Computed values

Compound; System; Theory; Remark; d(O–Zn) [Å]; O–Mo bond length to the adsorbate [Å]
fluorinated wurtzite ZnO(10-10), with 11.9 F per nm²; "surface O atom (bonded to Zn, and to Mo of the adsorbate; 0.9 Å above the adsorbate-free surface's top heavy atom) beside intact adsorbed MoF6, coverage 0.75 per nm²"; r2SCAN+rVV10; "the surface is metastable, as it has a lower form; partly dissociated, with a bond stretched by over 18%; at best metastable, as a reacted form is lower; a bond of the surface opens"; 2.12; 1.70